DFT results

| formula | case | method | remark | result |
|---|---|---|---|---|
| *CHCHCCH(O)CH2CH2CC + *O → *CCHCCH(O)CH2CH2CC + *OH on Ir(100) | - | RPBE//rev-vdW-DF2 | not checked against measurements | energy change of the surface reaction, each species adsorbed on its own 0.24 eV |
| aqueous conversion of [Ga(C6H6NO6)(H2O)2] (octahedral, singlet, ligand bound by 1 amine N and 3 carboxyl O) to [Ga(C6H6NO6)(H2O)] (trigonal bipyramidal, singlet, ligand bound by 1 amine N and 3 carboxyl O) | balanced by liquid water; ligand, in any protonation state: nitrilotriacetate | PBE0-D3(BJ)/SMD//B3LYP-D4 with no outer waters | not checked against measurements | standard-state Gibbs free energy change (25 °C) 6.9 kJ mol⁻¹ |
| HF-induced rupture of the Zn–O bond of Zn(OH)(H2O)2–OGa(OH)2(H2O) in aqueous medium (cluster representing an oxide of In, Ga, Zn or Sn, like IGZO or ITO) | 3 further explicit waters, etchant at 1 mol/L, a path on which the metal first binds the new group | ωB97M-V/SMD//B3LYP-D4 | this method missed its lab check; includes the metal's uptake of water; the metal may hold too few waters; forms with a further bridge, which can be much lower, were left out | reactant complex (RC) electronic energy relative to infinitely separated reactants -108.8 kJ mol⁻¹ |
| hydroxylated (-111) surface of monoclinic HfO2 with 2.3 terminal and 2.3 bridging OH groups per nm² | N atom (in C12H30N4W; bonded to 2 C and W, and to Hf of the surface; N-C 1.47 to 1.48 Å, N-W 2.17 Å, N-surface Hf 2.47 Å) of reacted W(NtBu)2(NMe2)2 (turned into C12H31N4OW (with OH from the slab, on Hf and O)), coverage 0.57 per nm² | PBEsol ΔSCF on r2SCAN+rVV10 geometries | not checked against measurements; other products may be lower | N 1s XPS binding-energy shift relative to the N with 2 C neighbours and one W neighbour in gas-phase W(NtBu)2(NMe2)2 -0.35 eV |
| hydrogen interstitial close to the amorphous Al2O3/amorphous Si3N4 interface | 0.5 Å into the amorphous Al2O3 from interface 2, bonded to 1 O at charge +1, bonded to 2 Al at charge -1 | HISS | one site in one model; the H stays a proton, with its electrons on the stack's own atoms; its depth differs with its charge; the same calculation in HSE06 missed its lab check | effective U for charge state 0 -1.38 eV |
| isolated Au adatom on Al(111) under 3% biaxial compressive strain | - | r2SCAN+rVV10 | - | shortest distance to an Al atom at the most stable adsorption site 2.51 angstrom; height above the topmost atom of the clean surface at the most stable adsorption site 1.88 angstrom; adatom local spin magnetic moment, magnitude, by Hirshfeld analysis at the energetically most favorable site 0.00 μB; energy cost of moving from the fcc to the hcp hollow 0.027 eV |
| 4H-silicon carbide | beryllium-arsenic pair (Be(Si)–As(Si)), 4H polytype, charge 0, spin 1/2, on the hexagonal site of Si and the quasi-cubic site of Si, about C1 symmetry, nucleus: Si with 4 C at 1.86 to 1.90 Å, 1.86 Å from the atom with the most spin, the highest in isotropic coupling's size of 3 such | DD-PBE0 on HSE06 geometries | the isotropic part lacks core polarization | isotropic part of the ²⁹Si hyperfine tensor 25.6 MHz; A_dip(²⁹Si) (A∥ = A_iso + 2A_dip) -1.04 MHz |
| amorphous Ga-Zn-O with Ga:Zn = 5:1 | O atom (bonded to 3 Ga; 2.65 Å from the defect) at an O vacancy (charge 0; the missing O was bonded to 3 Ga; nearest metals Ga at 1.3 Å, Ga at 1.4 Å, Ga at 3.0 Å, Ga at 3.2 Å and Ga at 3.5 Å) | HSE06 on r2SCAN geometries | such values missed their lab check; a learned potential made the glass; includes a lasting rearrangement of the glass | ¹⁷O QCC (C_Q) 5.18 MHz |
| amorphous In-Zn oxide (In:Zn = 2:1) | O atom (bonded to 4 In; 3.23 Å from the defect) at interstitial H (charge -1; as a hydroxyl; nearest metals Zn at 2.4 Å, In at 2.6 Å, In at 2.7 Å, Zn at 2.8 Å and In at 2.9 Å) | HSE06 on r2SCAN geometries | such values missed their lab check; a learned potential made the glass; it may ionize in a larger cell; metals trap two of the electrons, and in HSE06 such forms are almost never as stable as charge +1; includes a lasting rearrangement of the glass | ¹⁷O QCC (C_Q) -2.76 MHz |
| *Ru(CH2CHCHCH2)(CO)3 → *Ru(CH2CHCHCH)(CO)3 + *H on CO*-precovered Ru(0001), 7.5 CO* nm⁻² | 1.59 nm² cell | optB88-vdW//rev-vdW-DF2 | the same calculation in rev-vdW-DF2 missed its lab check on clean surfaces' barriers; it binds differently on the clean surface | ΔE_a,app (covered − clean), with gas-phase reference states 1.80 eV |
| the gas-phase dissociative ionization e⁻ + TeH(OtBu) → Te(OtBu) + H⁺ + 2 e⁻ | - | PBE0-D3(BJ)//ωB97X-D3(BJ) | not checked against measurements | 0 K thermochemical threshold energy 16.16 eV |
| aqueous-phase scission of the silicon–oxygen bond in Si(OH)2F-OSiH3 (a molecular model for SiO2) by H3PO4 | 6 further explicit waters, etchant at 1 mol/L, associative path | PBE0-D3(BJ)/SMD//B3LYP-D4 | this method missed its lab check | G(reactant complex) − G(separated reactants) at 25 °C 16.9 kJ mol⁻¹; ΔG‡(TS1) vs. separated reactants (Si–O formation, 25 °C) 43.8 kJ mol⁻¹; free-energy difference at 25 °C (first intermediate, an adduct, minus separated reactants) 34.9 kJ mol⁻¹; G(TS2) − G(separated reactants) for H transfer at 25 °C 54.5 kJ mol⁻¹; ΔG(IM2) relative to isolated reactants (adduct, T = 25 °C) 52.0 kJ mol⁻¹; Gibbs free energy of TS3 (Si-O bond cleavage) relative to the separated reactants at 25 °C 60.8 kJ mol⁻¹ |